DFT results

| Compound | Symmetry | System | Theory | Result |
|---|---|---|---|---|
| BaCoRhSiSn | Imm2 | - | vdW-DF2 | DOS within ~0.2 eV of EF 0.408 states/eV per atom |
| K2NiPbO4 | P2/m | spins alternating (100) planes | r²SCAN | V/N 14.0 Å^3/atom |
| Co3Cu2NiPd2 | P-4m2 | - | PBEsol+SOC | DOS within ~0.2 eV of EF 1.193 states/eV per atom; highest spin magnetic moment among all atomic sites 1.810 Bohr magnetons; maximum absolute m_orb over all atomic sites 0.118 Bohr magnetons |
| MnFe3Ni8 | Fmmm | +4.5% shear strain between [001] and [010] | GGA-PBEsol | DOS within ~0.4 eV of EF 1.038 states/eV per atom; spin polarization ratio near the Fermi energy -27.10 %; highest spin magnetic moment among all atomic sites 2.858 Bohr magnetons; strain energy Es 9.808 meV/atom; shear stress 6.508 GPa |